Within LC-ωPBE-D3(BJ)/SMD//B3LYP-D4, the aqueous cleavage of the Si-As bond of SiH2(OH)-AsH2 (a cluster model of arsenic-doped silicon) by OH⁻ with N(CH3)4⁺ (associative route in 1 M pre-associated etchant with 3 extra explicit solvent waters) (remark: this method missed its lab check) is found to have a Gibbs free energy of the reactant complex relative to the separated reactants at 25 °C of -21.8 kJ/mol, an activation free energy ΔG‡ from the isolated reactants to TS1 at 25 °C (H transfer with formation of the Si-O bond) of 38.6 kJ/mol, a free energy of intermediate 1 (adduct) at 25 °C with respect to the separated reactants of -1.2 kJ/mol, a Gibbs free energy of the second intermediate (bond cleaved, new group on the central atom) relative to the separated reactants at 25 °C of -35.7 kJ/mol, a Gibbs energy ΔG of transition state 3 (hydrogen transfer step) with respect to infinitely separated reactants at 25 °C of -25.1 kJ/mol and a ΔG(separated reactants → product complex) at 25 °C of -70.7 kJ/mol.
the aqueous cleavage of the Hf-O bond of Hf(OH)3-OZr(OH)3 (a cluster model of doped or mixed HfO2) by H3PO4 (3 additional explicit water molecules, 1 M etchant, pathway in which the metal first binds the incoming group) was studied in LC-ωPBE-D3(BJ)/SMD//B3LYP-D4 (remark: this method missed its lab check; includes the metal's uptake of water; the metal may hold too few waters; forms with a further bridge, which can be much lower, were left out), where its Gibbs free energy of the reactant complex relative to the separated reactants at 25 °C equals -97.9 kJ/mol, its Gibbs energy of activation Δ‡G for TS1 measured from the isolated reactants (formation of the Hf-O bond, 25 °C) equals -91.1 kJ/mol, its ΔG(INT1) at 25 °C relative to separated reactants (scissile bond intact, incoming non-water ligand coordinated to the metal) equals -148.6 kJ/mol, its G(INT2) − G(separated reactants) at 25 °C (bond intact, new non-aqua ligand on the metal) equals -110.7 kJ/mol, its Gibbs free energy change from the isolated reactants to transition state 3 (hafnium–oxygen bond scission) at 25 °C equals -94.1 kJ/mol and its ΔG(separated reactants → product complex) at 25 °C equals -124.4 kJ/mol.
the aqueous cleavage of the Si-O bond of Si(CH3)(OH)2-OSiH3 (a cluster model of a low-k organosilicate) by HF with H3PO4 (3 further explicit waters, etchant at 1 mol/L, its parts already together, associative path) was studied in PBE0-D3(BJ)/SMD//B3LYP-D4 (remark: this method missed its lab check), where its Gibbs free energy of the reactant complex relative to the separated reactants at 25 °C equals 12.8 kJ/mol.
Within PBE0-D3(BJ)/SMD//B3LYP-D4, the oxidation of the Ge–Si bond in Ge(SiH3)2(OH)-SiH3 (a cluster model of SiGe) by aqueous H2O2 in the presence of F⁻ (stepwise oxidation mechanism, with 3 additional explicit waters, etchant as a preformed complex at 1 M) (remark: this method missed its lab check) is found to have a Gibbs free energy of the reactant complex relative to the separated reactants at 25 °C of 6.5 kJ/mol, a Gibbs energy of activation Δ‡G for TS1 measured from the isolated reactants (formation of the Si-F bond, 25 °C) of 44.3 kJ/mol, a Gibbs energy at 25 °C of intermediate 1 (bond not yet cleaved) with respect to the infinitely separated reactants of 13.8 kJ/mol, a free-energy change at 25 °C from the separated reactants to the second intermediate (in which the bond is broken and the site left vacant) of 23.0 kJ/mol, a ΔG_rel(INT3) vs. separated reactants, bond broken with nothing in its place, 25 °C of 17.9 kJ/mol and a ΔG_TS4 relative to the sum of the isolated reactants (Si-F scission, T = 25 °C) of 62.6 kJ/mol.
Within PBE0-D3(BJ)/SMD//B3LYP-D4, the aqueous cleavage of the Si-O bond of Si(OH)F2-OSiH3 (a cluster model of SiO2) by OH⁻ (4 further explicit waters, etchant at 1 mol/L, associative path) (remark: this method missed its lab check) is found to have a Gibbs free energy of the reactant complex relative to the separated reactants at 25 °C of -41.2 kJ/mol, an activation free energy ΔG‡ from the isolated reactants to TS1 at 25 °C (H transfer with formation of the Si-O bond) of 13.1 kJ/mol, a free energy of intermediate 1 (adduct) at 25 °C with respect to the separated reactants of 11.2 kJ/mol, a free energy of intermediate 2 (an adduct) with respect to the isolated reactants at 25 °C of -49.5 kJ/mol, a Gibbs free energy change from the isolated reactants to transition state 3 (silicon–oxygen bond scission) at 25 °C of 7.0 kJ/mol and a ΔG(separated reactants → product complex) at 25 °C of -35.3 kJ/mol.
Within ωB97M-V/SMD//B3LYP-D4, aqueous-phase Ta–O bond scission in the Ta2O5 cluster model TaO(OH)2-OTaO(OH)2 by HO2⁻ without O–O cleavage in the anion (3 additional explicit water molecules, 1 M etchant, pathway in which the metal first binds the incoming group) (remark: this method missed its lab check; includes the metal's uptake of water; the metal may hold too few waters; forms with a further bridge, which can be much lower, were left out) is found to have a Gibbs free energy of the reactant complex relative to the separated reactants at 25 °C of -125.6 kJ/mol, a Gibbs energy of activation Δ‡G for TS1 measured from the isolated reactants (formation of the Ta-O bond, 25 °C) of -119.9 kJ/mol, a ΔG(INT1) at 25 °C relative to separated reactants (scissile bond intact, incoming non-water ligand coordinated to the metal) of -134.0 kJ/mol, a ΔG of TS2 vs. separated reactants (H transfer, 25 °C) of -127.1 kJ/mol, a G(INT2) − G(separated reactants) at 25 °C (bond intact, new non-aqua ligand on the metal) of -157.9 kJ/mol and a Gibbs free energy at 25 °C of the 3rd intermediate (bond uncleaved, newly coordinated non-aqua ligand on the metal) minus that of the isolated reactants of -175.8 kJ/mol.
SiH(SiH3)2-SiH3 + H2O2 + H3O⁺ in water, oxidation at the Si-Si bond (cluster model of silicon) (concerted oxidation pathway, 3 extra explicit waters, 1 mol L⁻¹ pre-associated etchant) was studied in r2SCAN-D4/SMD//B3LYP-D4 (remark: this method missed its lab check), where its Gibbs free energy of the reactant complex relative to the separated reactants at 25 °C equals 29.7 kJ/mol and its TS free energy vs. isolated reactants (2 new Si-O bonds, Si-Si and O-O cleaved, 3 H transfers) at 25 °C equals 106.0 kJ/mol.
the wet-etch step in which aqueous H2PO4⁻ breaks the Zr-O bond of the ZrO2 cluster model Zr(OH)3-OZr(OH)3 (3 additional explicit water molecules, 1 M etchant, pathway in which the metal first binds the incoming group) was studied in ωB97M-V/SMD//B3LYP-D4 (remark: this method missed its lab check; includes the metal's uptake of water; the metal may hold too few waters; forms with a further bridge, which can be much lower, were left out), where its Gibbs free energy of the reactant complex relative to the separated reactants at 25 °C equals -75.7 kJ/mol, its activation free energy ΔG‡ from the isolated reactants to TS1 at 25 °C (H transfer with formation of the Zr-O bond) equals -68.0 kJ/mol, its G(INT2) − G(separated reactants) at 25 °C (bond intact, new non-aqua ligand on the metal) equals -86.5 kJ/mol, its Gibbs free energy change from the isolated reactants to transition state 3 (zirconium–oxygen bond scission) at 25 °C equals -68.6 kJ/mol and its ΔG(separated reactants → product complex) at 25 °C equals -101.6 kJ/mol.
Within LC-ωPBE-D3(BJ)/SMD//B3LYP-D4, the aqueous cleavage of the Si-Ge bond of SiH2-Ge on an edge of a ten-atom cage cut from silicon and capped with H, as on a (100) face, with Si elsewhere (a cluster model of SiGe) by OH⁻ (direct reaction in 1 M etchant without forming an adduct, 3 extra explicit solvent waters) (remark: this method missed its lab check) is found to have a Gibbs free energy of the reactant complex relative to the separated reactants at 25 °C of 32.3 kJ/mol, a relative free energy of the first TS at 25 °C (Si–O formation, Si–Ge rupture and H transfer, separated reactants taken as zero) of 59.3 kJ/mol, a G(intermediate) − G(separated reactants) at 25 °C (bond broken, new group on the center) of 26.0 kJ/mol, a ΔG of TS2 vs. separated reactants (H transfer, 25 °C) of 41.6 kJ/mol and a ΔG(separated reactants → product complex) at 25 °C of -17.9 kJ/mol.
Within r2SCAN-D4/SMD//B3LYP-D4, H3O⁺-assisted hydrolysis of MoO2(OH)–OMoO2OH (a cluster mimicking MoO3) at the Mo–O bond in water (reactants plus 2 explicit H2O, etchant conc. 1 M, hydrolysis route) (remark: this method missed its lab check; includes the metal's uptake of water; the metal may hold too few waters; forms with a further bridge, which can be much lower, were left out) is found to have a Gibbs free energy of the reactant complex relative to the separated reactants at 25 °C of 20.7 kJ/mol, a relative free energy of the transition state with respect to the separated reactants, Mo-O scission and H transfer at 25 °C of 44.5 kJ/mol and a ΔG(separated reactants → product complex) at 25 °C of 43.1 kJ/mol.
Within ωB97M-V/C-PCM//B3LYP-D4, the wet-etch step in which aqueous NH2O⁻ breaks the Si-Ge bond of the SiGe cluster model SiH(GeH3)(OH)-GeH3 (plus 3 explicit H2O, etchant conc. 1 M, proceeding associatively) (remark: this method missed its lab check) is found to have a Gibbs free energy of the reactant complex relative to the separated reactants at 25 °C of -32.7 kJ/mol, an activation free energy ΔG‡ from the isolated reactants to TS1 at 25 °C (H transfer with formation of the Si-O bond) of 5.2 kJ/mol, a free energy of intermediate 1 (adduct) at 25 °C with respect to the separated reactants of -25.0 kJ/mol, a ΔG of TS2 vs. separated reactants (Si–Ge cleavage, 25 °C) of -23.0 kJ/mol, a Gibbs free energy of the second intermediate (bond cleaved, new group on the central atom) relative to the separated reactants at 25 °C of -39.0 kJ/mol and a Gibbs energy ΔG of transition state 3 (hydrogen transfer step) with respect to infinitely separated reactants at 25 °C of -27.2 kJ/mol.
Within ωB97M-V/SMD//B3LYP-D4, the SiH2(GeH3)-GeH3 + Br2 reaction in water (Si–Ge bond oxidation, cluster model of SiGe) (+3 explicit H2O, 1 M etchant, 1-step oxidation) (remark: this method missed its lab check) is found to have a Gibbs free energy of the reactant complex relative to the separated reactants at 25 °C of 43.8 kJ/mol, a Gibbs energy of the transition state relative to the separated reactants (Si-O forms, Ge-Br forms, Si-Ge breaks, Br-Br breaks and H transfer, 25 °C) of 105.7 kJ/mol and a ΔG(separated reactants → product complex) at 25 °C of -243.3 kJ/mol.
Within LC-ωPBE-D3(BJ)/SMD//B3LYP-D4, Ti-O bond scission by aqueous HF2⁻ in TiF3-OSi(OH)3 (a model cluster for Ti silicate) (3 additional explicit water molecules, 1 M etchant, pathway in which the metal first binds the incoming group) (remark: this method missed its lab check; includes the metal's uptake of water; the metal may hold too few waters; forms with a further bridge, which can be much lower, were left out) is found to have a Gibbs free energy of the reactant complex relative to the separated reactants at 25 °C of -44.8 kJ/mol, an activation free energy ΔG‡ from the isolated reactants to TS1 at 25 °C (H transfer with formation of the Ti-F bond) of -10.7 kJ/mol, a ΔG(INT1) at 25 °C relative to separated reactants (scissile bond intact, incoming non-water ligand coordinated to the metal) of -60.7 kJ/mol, a ΔG(separated reactants → transition state 2) for forming the Ti–F bond at 25 °C of -30.7 kJ/mol, a G(INT2) − G(separated reactants) at 25 °C (bond intact, new non-aqua ligand on the metal) of -55.8 kJ/mol and a Gibbs free energy at 25 °C of the 3rd intermediate (bond uncleaved, newly coordinated non-aqua ligand on the metal) minus that of the isolated reactants of -76.0 kJ/mol.
Within DLPNO-CCSD(T)/CBS//B3LYP-D4 plus ωB97M-V/SMD solvation, the aqueous cleavage of the Si-O bond of SiF3-OSiH3 (a cluster model of SiO2) by H2O2 (keeping its O-O bond) (3 further explicit waters, etchant at 1 mol/L, associative path) (remark: this method missed its lab check) is found to have a Gibbs free energy of the reactant complex relative to the separated reactants at 25 °C of 34.9 kJ/mol, a Gibbs energy of activation Δ‡G for TS1 measured from the isolated reactants (formation of the Si-O bond, 25 °C) of 45.0 kJ/mol, a free energy of intermediate 1 (adduct) at 25 °C with respect to the separated reactants of 31.9 kJ/mol, a ΔG of TS2 vs. separated reactants (H transfer, 25 °C) of 48.6 kJ/mol, a free energy of intermediate 2 (an adduct) with respect to the isolated reactants at 25 °C of 38.7 kJ/mol and a G_rel of TS3 (Si–O formation + H transfer, 25 °C, zero at isolated reactants) of 73.6 kJ/mol.
Within r2SCAN-D4/SMD//B3LYP-D4, H3O⁺-assisted hydrolysis of In(OH)2(H2O)–SbH2 (a cluster mimicking InSb) at the In–Sb bond in water (reactants plus 3 explicit H2O, etchant conc. 1 M, hydrolysis route) (remark: this method missed its lab check; includes the metal's uptake of water; the metal may hold too few waters) is found to have a Gibbs free energy of the reactant complex relative to the separated reactants at 25 °C of -46.2 kJ/mol, a free energy of the intermediate with respect to the isolated reactants at 25 °C (bond unbroken, no new group on the metal center except water) of 28.5 kJ/mol, a ΔG of TS2 vs. separated reactants (In–Sb cleavage, 25 °C) of 43.4 kJ/mol and a ΔG(separated reactants → product complex) at 25 °C of 19.2 kJ/mol.
the wet-etch step in which aqueous NH2O⁻ breaks the Si-Ge bond of the SiGe cluster model Si(GeH3)2(OH)-GeH3 (plus 3 explicit H2O, etchant conc. 1 M, proceeding associatively) was studied in r2SCAN-D4/SMD//B3LYP-D4 (remark: this method missed its lab check), where its Gibbs free energy of the reactant complex relative to the separated reactants at 25 °C equals -26.7 kJ/mol, its activation free energy ΔG‡ from the isolated reactants to TS1 at 25 °C (H transfer with formation of the Si-O bond) equals 13.5 kJ/mol, its free energy of intermediate 1 (adduct) at 25 °C with respect to the separated reactants equals -9.1 kJ/mol, its Gibbs free energy of the second intermediate (bond cleaved, new group on the central atom) relative to the separated reactants at 25 °C equals -11.5 kJ/mol, its Gibbs energy ΔG of transition state 3 (hydrogen transfer step) with respect to infinitely separated reactants at 25 °C equals -13.2 kJ/mol and its ΔG(separated reactants → product complex) at 25 °C equals -79.7 kJ/mol.
Within ωB97M-V/C-PCM//B3LYP-D4, the attack of HF(aq) that breaks the Si–N bond of Si(OH)3-NH2 (a cluster representing silicon nitride) (plus 4 explicit H2O, etchant conc. 1 M, proceeding associatively) (remark: this method missed its lab check) is found to have a Gibbs free energy of the reactant complex relative to the separated reactants at 25 °C of 3.3 kJ/mol, a Gibbs energy of activation Δ‡G for TS1 measured from the isolated reactants (formation of the Si-F bond, 25 °C) of 14.4 kJ/mol, a free energy of the adduct intermediate relative to the isolated reactants at 25 °C of -41.3 kJ/mol, a ΔG of TS2 vs. separated reactants (Si–N cleavage, 25 °C) of -28.5 kJ/mol and a ΔG(separated reactants → product complex) at 25 °C of -42.5 kJ/mol.
the aqueous reaction in which the HO2⁻ anion oxidizes the gallium–arsenic bond of the GaAs model cluster Ga(OH)2(H2O)-AsH2 (3 more waters included explicitly, 1 mol dm⁻³ etchant, oxidation proceeds stepwise) was studied in PBE0-D3(BJ)/SMD//B3LYP-D4 (remark: this method missed its lab check; includes the metal's uptake of water; the metal may hold too few waters), where its Gibbs free energy of the reactant complex relative to the separated reactants at 25 °C equals -48.5 kJ/mol, its relative free energy of transition state 1 from the separated reactants, As–O bond making and O–O bond breaking, 25 °C equals 36.4 kJ/mol, its ΔG of TS2 vs. separated reactants (H transfer, 25 °C) equals -230.5 kJ/mol, its relative Gibbs free energy of intermediate 2 vs. separated reactants, target bond still intact, no new ligand other than water on the metal after oxidant cleavage, at 25 °C equals -294.3 kJ/mol and its relative Gibbs energy of the third transition state (Ga-O bond formation, 25 °C, separated reactants = 0) equals -261.4 kJ/mol.
Within ωB97M-V/C-PCM//B3LYP-D4, the aqueous cleavage of the Si-N bond of Si(OPO(OH)2)(OH)2-NHSiH3 (a cluster model of nitride in phosphoric acid) by HO2⁻ (keeping its O-O bond) (plus 3 explicit H2O, etchant conc. 1 M, proceeding associatively) (remark: this method missed its lab check) is found to have a Gibbs free energy of the reactant complex relative to the separated reactants at 25 °C of -98.0 kJ/mol, a Gibbs activation energy ΔG‡ of TS1 measured from the separate reactants (2 H transfers with formation of the Si-O bond, 25 °C) of -28.5 kJ/mol, a free energy of the adduct intermediate relative to the isolated reactants at 25 °C of -79.7 kJ/mol, a ΔG of TS2 vs. separated reactants (Si–N cleavage, 25 °C) of -66.9 kJ/mol and a ΔG(separated reactants → product complex) at 25 °C of -107.8 kJ/mol.
Within PBE0-D3(BJ)/SMD//B3LYP-D4, the aqueous cleavage of the Si-C bond of Si(OH)2-CH2 in the ring Si(OH)2CH2(SiH2CH2) (a cluster model of SiC or SiCO) by acid hydrolysis with H3O⁺ (direct reaction in 1 M etchant without forming an adduct, 3 extra explicit solvent waters) (remark: this method missed its lab check; probably too high, as the hydronium must stay beside the bond) is found to have a Gibbs free energy of the reactant complex relative to the separated reactants at 25 °C of 28.2 kJ/mol, a Gibbs free energy of the TS relative to separated reactants, Si-O formation with Si-C cleavage and H transfer, at 25 °C of 107.2 kJ/mol and a ΔG(separated reactants → product complex) at 25 °C of -124.4 kJ/mol.
the aqueous cleavage of the Si-O bond of Si(OH)3-OSi(NH2)3 (a cluster model of silicon oxynitride) by acid hydrolysis with H3O⁺ (3 further explicit waters, etchant at 1 mol/L, associative path) was studied in ωB97M-V/C-PCM//B3LYP-D4 (remark: this method missed its lab check), where its Gibbs free energy of the reactant complex relative to the separated reactants at 25 °C equals -31.5 kJ/mol, its Gibbs activation energy ΔG‡ of TS1 measured from the separate reactants (2 H transfers with formation of the Si-O bond, 25 °C) equals 47.4 kJ/mol, its free energy of the adduct intermediate relative to the isolated reactants at 25 °C equals 18.7 kJ/mol, its ΔG of TS2 vs. separated reactants (Si–O cleavage, 25 °C) equals 72.5 kJ/mol and its ΔG(separated reactants → product complex) at 25 °C equals -6.2 kJ/mol.
the wet-etch step in which aqueous F⁻ together with NH4⁺ breaks the Si-O bond of Si(OSiH3)(OH)2-OH (cluster model for SiO2) (associative route in 1 M pre-associated etchant with 3 extra explicit solvent waters) was studied in r2SCAN-D4/SMD//B3LYP-D4 (remark: this method missed its lab check), where its Gibbs free energy of the reactant complex relative to the separated reactants at 25 °C equals 3.0 kJ/mol, its Gibbs energy of activation Δ‡G for TS1 measured from the isolated reactants (formation of the Si-F bond, 25 °C) equals 39.8 kJ/mol, its free energy of intermediate 1 (adduct) at 25 °C with respect to the separated reactants equals 19.5 kJ/mol, its Gibbs free energy change from the isolated reactants to the second transition state (involving 2 H transfers) at 25 °C equals 36.4 kJ/mol, its free energy of intermediate 2 (an adduct) with respect to the isolated reactants at 25 °C equals 42.3 kJ/mol and its Gibbs free energy change from the isolated reactants to the third transition state (coupled Si-O cleavage and H transfer) at 25 °C equals 49.6 kJ/mol.
Within ωB97M-V/SMD//B3LYP-D4, the aqueous oxidation of the Ge-Ge bond of Ge(GeH3)3-GeH3 (a cluster model of germanium) by ClO⁻ (3 further explicit waters, etchant at 1 mol/L, one-step oxidation) (remark: this method missed its lab check) is found to have a Gibbs free energy of the reactant complex relative to the separated reactants at 25 °C of 25.5 kJ/mol, a Gibbs energy of the transition state relative to the separated reactants (2 Ge-O bonds form, Ge-Ge breaks and O-Cl breaks, 25 °C) of 111.9 kJ/mol and a ΔG(separated reactants → product complex) at 25 °C of -288.0 kJ/mol.
oxidation of the Si-Si bond of cluster-model silicon, Si(OH)3-Si(OH)3, by H2O2 in water (3 more waters included explicitly, 1 mol dm⁻³ etchant, oxidation proceeds stepwise) was studied in PBE0-D3(BJ)/SMD//B3LYP-D4 (remark: this method missed its lab check), where its Gibbs free energy of the reactant complex relative to the separated reactants at 25 °C equals 6.7 kJ/mol, its free energy of the adduct intermediate relative to the isolated reactants at 25 °C equals 70.0 kJ/mol, its Gibbs energy at 25 °C of the 2nd TS (forming bond Si–O, breaking bonds Si–Si and O–O, 2 hydrogen transfers) minus that of the separated reactants equals 73.1 kJ/mol and its ΔG(separated reactants → product complex) at 25 °C equals -569.2 kJ/mol.
H3O⁺-assisted hydrolysis of SiF3–N(CH3)2 (a cluster mimicking SiCN) at the Si–N bond in water (plus 3 explicit H2O, etchant conc. 1 M, proceeding associatively) was studied in DLPNO-CCSD(T)/CBS//B3LYP-D4 plus ωB97M-V/SMD solvation (remark: this method missed its lab check), where its Gibbs free energy of the reactant complex relative to the separated reactants at 25 °C equals 41.0 kJ/mol, its activation free energy ΔG‡ from the isolated reactants to TS1 at 25 °C (H transfer with formation of the Si-O bond) equals 43.0 kJ/mol, its free energy of the adduct intermediate relative to the isolated reactants at 25 °C equals -35.0 kJ/mol, its Gibbs free energy of TS2 (Si–N bond cleavage with H transfer) relative to the separated reactants at 25 °C equals 14.7 kJ/mol and its ΔG(separated reactants → product complex) at 25 °C equals -87.8 kJ/mol.
the Sc(OH)F(H2O)-NHSc(OH)2(H2O) + H2O2(aq) Sc-N bond-cleavage step without O-O scission, on a cluster model of ScN (3 additional explicit water molecules, 1 M etchant, pathway in which the metal first binds the incoming group) was studied in LC-ωPBE-D3(BJ)/SMD//B3LYP-D4 (remark: this method missed its lab check; includes the metal's uptake of water; the metal may hold too few waters; forms with a further bridge, which can be much lower, were left out), where its Gibbs free energy of the reactant complex relative to the separated reactants at 25 °C equals -66.5 kJ/mol, its activation free energy ΔG‡ from the isolated reactants to TS1 at 25 °C (H transfer with formation of the Sc-O bond) equals -35.0 kJ/mol, its G(intermediate) − G(separated reactants) at 25 °C (bond intact, new non-aqua ligand on the metal) equals -83.1 kJ/mol, its Gibbs free energy of TS2 (Sc–N bond cleavage with H transfer) relative to the separated reactants at 25 °C equals -32.2 kJ/mol and its ΔG(separated reactants → product complex) at 25 °C equals -141.7 kJ/mol.
the cleavage of the Si–N bond in the oxynitride cluster model Si(OSiH3)2(NH2)–NHSiH3 of silicon oxynitride by F⁻ and NH4⁺ in water (associative route in 1 M pre-associated etchant with 3 extra explicit solvent waters) was studied in LC-ωPBE-D3(BJ)/SMD//B3LYP-D4 (remark: this method missed its lab check), where its Gibbs free energy of the reactant complex relative to the separated reactants at 25 °C equals 28.4 kJ/mol, its Gibbs energy of activation Δ‡G for TS1 measured from the isolated reactants (formation of the Si-F bond, 25 °C) equals 43.9 kJ/mol, its free energy of intermediate 1 (adduct) at 25 °C with respect to the separated reactants equals 25.9 kJ/mol, its ΔG of TS2 vs. separated reactants (H transfer, 25 °C) equals 25.7 kJ/mol, its free energy of intermediate 2 (an adduct) with respect to the isolated reactants at 25 °C equals 10.6 kJ/mol and its relative Gibbs energy of the third transition state (Si-O bond formation, 25 °C, separated reactants = 0) equals 46.4 kJ/mol.
Within PBE0-D3(BJ)/SMD//B3LYP-D4, the aqueous cleavage of the Ge-Ge bond of Ge(GeH3)3-GeH3 (a cluster model of germanium) by HF2⁻ with NH4⁺ (3 further explicit waters, etchant at 1 mol/L, its parts already together, direct path with no adduct) (remark: this method missed its lab check) is found to have a Gibbs free energy of the reactant complex relative to the separated reactants at 25 °C of 23.5 kJ/mol, a TS ΔG relative to infinitely separated reactants, Ge-F bond formation, Ge-Ge bond cleavage and H transfer, 25 °C of 174.4 kJ/mol and a ΔG(separated reactants → product complex) at 25 °C of 71.2 kJ/mol.
hydrolytic cleavage of the silicon–carbon bond in SiF3-CH2CH2SiH3 (a molecular model for SiC or SiCO) by H3O⁺ in aqueous acid (plus 3 explicit H2O, etchant conc. 1 M, proceeding associatively) was studied in r2SCAN-D4/SMD//B3LYP-D4 (remark: this method missed its lab check; probably too high, as the hydronium must stay beside the bond), where its Gibbs free energy of the reactant complex relative to the separated reactants at 25 °C equals 37.8 kJ/mol, its free energy of the adduct intermediate relative to the isolated reactants at 25 °C equals 65.5 kJ/mol, its Gibbs energy of the second transition state relative to the separated reactants (Si-O forms, Si-C breaks and 2 H transfers, 25 °C) equals 161.1 kJ/mol and its ΔG(separated reactants → product complex) at 25 °C equals -43.8 kJ/mol.
Hf–O bond cleavage in Hf(OH)F2-OHf(OH)3 (a cluster model of HfO2) by HF together with H3O⁺ in aqueous solution (reactants plus 3 explicit H2O, preformed etchant complex conc. 1 M, incoming group attaches to the metal first) was studied in ωB97M-V/C-PCM//B3LYP-D4 (remark: this method missed its lab check; includes the metal's uptake of water; the metal may hold too few waters; forms with a further bridge, which can be much lower, were left out), where its Gibbs free energy of the reactant complex relative to the separated reactants at 25 °C equals -210.5 kJ/mol, its ΔG(INT1) at 25 °C relative to separated reactants (scissile bond intact, incoming non-water ligand coordinated to the metal) equals -254.5 kJ/mol, its Gibbs free energy change from the isolated reactants to the second transition state (involving 2 H transfers) at 25 °C equals -213.3 kJ/mol, its G(INT2) − G(separated reactants) at 25 °C (bond intact, new non-aqua ligand on the metal) equals -258.8 kJ/mol, its Gibbs free energy change from the isolated reactants to transition state 3 (hafnium–oxygen bond scission) at 25 °C equals -213.8 kJ/mol and its ΔG(separated reactants → product complex) at 25 °C equals -257.0 kJ/mol.
the aqueous oxidation of the Si-Si bond of Si(OH)3-SiH2OH (a cluster model of silicon) by peracetic acid (3 further explicit waters, etchant at 1 mol/L, multistep oxidation) was studied in PBE0-D3(BJ)/SMD//B3LYP-D4 (remark: this method missed its lab check), where its Gibbs free energy of the reactant complex relative to the separated reactants at 25 °C equals 5.5 kJ/mol, its Gibbs energy of activation Δ‡G for TS1 measured from the isolated reactants (formation of the Si-O bond, 25 °C) equals 73.6 kJ/mol, its free energy of the intermediate before bond cleavage with respect to the isolated reactants at 25 °C equals 43.5 kJ/mol, its TS2 free energy at 25 °C referenced to infinitely separated reactants (Si-O bond making, Si-Si and O-O bond breaking) equals 55.8 kJ/mol and its ΔG(separated reactants → product complex) at 25 °C equals -558.3 kJ/mol.
the aqueous cleavage of the Ge-Ge bond of GeH2(GeH3)-GeH3 (a cluster model of germanium) by OH⁻ (4 further explicit waters, etchant at 1 mol/L, direct path with no adduct) was studied in ωB97M-V/SMD//B3LYP-D4 (remark: this method missed its lab check), where its Gibbs free energy of the reactant complex relative to the separated reactants at 25 °C equals 27.0 kJ/mol, its Gibbs free energy change from the isolated reactants to the first transition state, where the germanium–oxygen bond forms and the germanium–germanium bond breaks, at 25 °C equals 96.3 kJ/mol, its G(intermediate) − G(separated reactants) at 25 °C (bond broken, new group on the center) equals 82.7 kJ/mol, its ΔG of TS2 vs. separated reactants (H transfer, 25 °C) equals 109.4 kJ/mol and its ΔG(separated reactants → product complex) at 25 °C equals 34.1 kJ/mol.